DFT results

hexagonal YSi<sub>2</sub> (11-20) on orthorhombic YF<sub>3</sub> (101) was studied in r²SCAN+rVV10 (remark: this method failed a lab check: work of separation), where its work of separation equals 0.63 J/m².
the ZnSe/Hg<sub>0.5</sub>Zn<sub>0.4375</sub>Cd<sub>0.0625</sub>S heterojunction (substrate: GaAs(001)) was studied in HSE06 + SOC, where its electron barrier from the first layer into the second equals -1.096 eV, its hole barrier from the first layer into the second equals 0.289 eV, its calculated first layer's gap equals 2.318 eV and its calculated second layer's gap equals 1.511 eV.
Bi (01-12)/ML GeSe was studied in r²SCAN+rVV10 with HSE06 band edges (remark: this method failed a lab check: a barrier's change between two contacts, against spectra), where its electron barrier equals 1.02 eV and its hole barrier equals 0.85 eV.
P21/c La2Si2O7(001) on Im-3m Fe(100) was studied in r²SCAN+rVV10 (remark: carriers leaked into the film; this method missed its lab check), where its electronic permittivity of the film along the normal equals 3.27.
Within r²SCAN+rVV10, cubic SrF<sub>2</sub> (110) on ML WSe<sub>2</sub> (remark: an idealized interface; this method failed its lab check) is found to have an inverse interface capacitance with relaxed ions of 7.0 m²/F and an added equivalent oxide thickness with relaxed ions of 2.4 Å.
Within r²SCAN+rVV10, cubic TaN (100) on tetragonal Mn<sub>2</sub>Au (001) is found to have a work of separation of 1.76 J/m², a shortest distance across of 2.55 Å and a contact potential of -0.67 eV.
Within r²SCAN+rVV10 with HSE06 band edges, an orthorhombic Sb<sub>2</sub>Se<sub>3</sub> (100)/cubic CuI (100) junction is found to have a valence offset (film less substrate) of -0.55 eV and a conduction offset (film less substrate) of -1.77 eV.
trigonal La<sub>2</sub>O<sub>2</sub>S (0001) on cubic PbTe (111) was studied in r²SCAN+rVV10, where its work of separation equals 0.31 J/m², its shortest distance across equals 2.62 Å and its interface dipole equals -0.45 eV.
Fm-3m Ir(111) on P-3m1 HfS2(0001) was studied in r²SCAN+rVV10 with HSE06 band edges (remark: this method failed a lab check: a barrier's change between two metals on one substrate), where its electron barrier equals 0.32 eV and its hole barrier equals 1.53 eV.
inverse perovskite Ti<sub>3</sub>InN (100) on D03-ordered Fe<sub>3</sub>Al (100) was studied in r²SCAN+rVV10, where its work of separation equals 5.14 J/m², its shortest distance across equals 1.96 Å and its contact potential equals -0.45 eV.
I-42d CuInSe2(110) on I-42d MgGeAs2(110) was studied in HSE06 hybrid DFT (remark: not checked against measurements), where its valence offset (film less substrate) equals 0.02 eV and its conduction offset (film less substrate) equals -0.77 eV.
Fm-3m SrF2(110) on P63/mmc Ti(10-11) was studied in r²SCAN+rVV10 (remark: this method missed its lab check), where its electronic permittivity of the film along the normal equals 2.18.